DFT results

Calculations on the band of the bend of OH bonded to Si (mixed with the motion of the slab's own bonds; the higher in wavenumber of 2 such; one mode per cell) at the reacting site before the step O-H* + SiCl4 → O-SiCl3* + HCl on amorphous SiO₂ with 4.1 OH/nm² (simulation cell of 1.5 nm²) with rev-vdW-DF2 (remark: such values missed their lab check in r2SCAN+rVV10; one small patch, and a learned potential made the glass; less sure, as it couples to atoms that were held) yield an ω_harm of 852 cm-1.